First-principles data

We ran rev-vdW-DF2 on Cl atom transfer from adsorbed Al(CH₃O)Cl₂ to the Al-terminated Al₃Ta(110) surface, leaving Al(CH₃O)Cl* and found that its Al-Cl distance in the transition state (breaking bond) is 4.23 Å, its magnitude of the transition state's imaginary frequency (rigid slab) is 61 cm-1, its net Bader charge on the adsorbate in the transition state is -1.18 e and its zero-point correction to the forward barrier is -0.01 eV.
We ran rev-vdW-DF2 on SiMe3(OEt) adsorbed on bare θ-TaN(0001), ending in Ta (adsorbed without dissociation, 1.12/nm²) (remark: the surface is metastable, as it has a lower form; at best metastable, as a reacted form is lower in r2SCAN+rVV10) and found that its shortest bond from adsorbate O to surface Ta is 2.21 Å.
When the reaction OH* + OctPO3H2 → C8H18O3P* + H2O (OctPO3H2 = octylphosphonic acid) on methylated amorphous SiO2 (a model of SiOCH), with 2.8 Si-CH3 and 1.4 OH per nm² (2.90 nm² cell, gas at 10 Pa) is calculated with transition-state theory on rev-vdW-DF2//r2SCAN+rVV10 (remark: not checked against measurements; one patch of a glass that a learned potential made; the slab may have a lower form), the Arrhenius activation energy of desorption of the gaseous product (250 °C) is 0.34 eV and the log10 of the rate constant of desorption of the gaseous product in s⁻¹ (250 °C) is 11.8.
When Si-substituted Hf₀.₅Zr₀.₅O₂ with the tetragonal P42/nmc structure and an Si cation fraction of 12.5% (zero external stress, random alloy modelled by one Hf₁₄Zr₁₄Si₄O₆₄ SQS) is calculated with r2SCAN+rVV10 (remark: this method missed its lab check; the tetragonal cell is distorted, and is tetragonal only on average), the energy relative to the antipolar Pbca phase is -133.2 meV per formula unit.
We ran transition-state theory on r2SCAN+rVV10 on the reaction HfCl4 → HfCl3* + Cl* at a full inhibitor layer of bis(dimethylamino)dimethylsilane (bound by SiMe2(NMe2)2 + H* → SiC4H12N* + C2H7N; 1.9 per nm²) on model ruthenium native oxide, disordered RuO₂ on Ru(0001), OH density 3.8 per nm² (surface cell area 1.57 nm², p = 10 Pa) (remark: not checked against measurements; one patch of a glass that a learned potential made; with estimated vibrations) and found that its log10 of the forward rate per site in s⁻¹, ignoring the reverse reaction (250 °C) is 4.1.
When hydrogen interstitial (H_i) in a-In-Ga-Zn-O with In:Ga:Zn = 4:2:3 (simulation cell of 168 atoms, sample ID 2) is calculated with HSE06 (remark: a learned potential made the glass; the activation energy is too high, to judge by measurements), the long-range migration barrier from the deepest site (charge +1) is 1.48 eV.
We ran r2SCAN-D4//ωB97X-D3(BJ) on the gas-phase dissociative ionization e⁻ + Rh(hfac)(cod) → Rh(hfac)⁺ + cod + 2 e⁻ (cod: 1,5-cyclooctadiene, hfac: hexafluoroacetylacetonato) (remark: not checked against measurements) and found that its thermochemical threshold energy at 0 K is 12.04 eV.
When a single GeS sheet adopting the SnS crystal structure (initially polar structure relaxed at +2% armchair strain and fixed zigzag cell length) is calculated with r2SCAN+rVV10 (remark: not checked against measurements), the valence band maximum relative to the vacuum above (at Γ) is -5.379 eV and the conduction band minimum relative to the vacuum above (at 0.74 of the way from Γ to Y) is -3.355 eV.
When Cu substituting for Al at the coincidence interface of Al-terminated θ-CuAl2(001) with O-terminated α-quartz SiO2(0001) (1.08 nm² per antisite atom, 3:5 surface unit cells, rotation angle 15°, misfit strains of 3.5% and -0.4% taken up by SiO₂) is calculated with RPBE (remark: the same calculation in r2SCAN missed its lab check; an idealized interface, with no sites tried inside the SiO2; the partner has distorted; a lower structure may exist; the conductor would break within itself first; the fracture surfaces are metastable; the bare oxygen-rich face may have a lower form), the Rice-Wang change in the work of separation per antisite atom (negative if embrittling) (antisite atom on the CuAl2 fracture surface) is 0.19 eV.
When an ordered monolayer of the amine C6H7N (R-NH2 → RNH2*, R = phenyl) on bare Ru(0001) (4.54 molecules per nm², 2 per cell) is calculated with optB88-vdW on rev-vdW-DF2 geometries (remark: this kind of calculation missed its lab check; such changes were mostly too negative; noisy by about 0.05 eV; not every molecule is bonded to the surface), the change in work function on coating is -1.40 eV.
When ScAl (CsCl type) (2 1 0) APB, Sc-rich, displacement vector 1/2[1 1̄ 1] is calculated with PBEsol (remark: not checked against measurements), the antiphase boundary energy (at the chemical potential of elemental Al) is 0.880 J/m².
When CrO2Cl2 adsorbed on bare Cu(111) (coverage 1.14 per nm², intact) is calculated with vdW-DF2 (remark: the same calculation in r2SCAN+rVV10 missed its lab check), the adsorption energy (negative if bound) is -1.69 eV.
When the reaction AlCpCl2* → AlCl2* + (Cp)* on Al/Co-terminated CoAl(110) is calculated with r2SCAN+rVV10//rev-vdW-DF2 (remark: the same calculation in rev-vdW-DF2 missed its lab check; the energy of spin polarization is rev-vdW-DF2's; the slab's lower magnetic state isn't used), the activation barrier from the adsorbed reactant is 0.75 eV and the energy of the transition state relative to the gas-phase reactant is -2.89 eV.
We ran r2SCAN on HSE06 geometries on a vacancy of Si in beta-Si3N4 (space group P63/m) (charge 0, spin 1, about Cs symmetry, nucleus: Si with 4 N at 1.71 to 1.74 Å, 1.71 Å from the atom with the most spin, mean of 2 alike) and found that its net spin on the atom (in its Voronoi cell) is 0.001 electrons.
When aqueous Zr–N bond scission via acid hydrolysis with H₃O⁺ in a Zr(OH)₃-NHZr(OH)₃ cluster representing the oxidized surface of zirconium nitride (hydrolytic pathway, 1 M etchant, 3 added explicit waters) is calculated with ωB97M-V/SMD//B3LYP-D4 (remark: this method missed its lab check; rough, as its top isn't a saddle; the metal has fewer neighbors than in many solids, so may react far more easily than its film; the metal may hold too few waters; ωB97M-V's barriers on metals are below measured ones; forms with a further bridge, which can be much lower, were left out), the Gibbs energy barrier at 25 °C (largest rise from the reactants or any minimum reached first) is 54.6 kJ/mol and the log10 of the Eyring rate per bond in s⁻¹ (25 °C, 1 mol/L of etchant) is 3.2.
We ran PBEsol + transition-state theory with r2SCAN vibrations on Al₃Sc (space group Pm3̄m) (Al-rich by 0.2 at.%) (remark: the same calculation in r2SCAN missed its lab check on diffusion in compounds; a lower path may exist) and found that its Arrhenius activation energy at 300 °C of the net-transport (not tracer) diffusivity of Sc is 3.39 eV, its log10 of the net-transport (not tracer) diffusivity of Sc in cm²/s at 100 °C is -47.4, its log10 of the net-transport (not tracer) diffusivity of Sc in cm²/s at 300 °C is -31.7 and its log10 of the net-transport (not tracer) diffusivity of Sc in cm²/s at 400 °C is -27.2.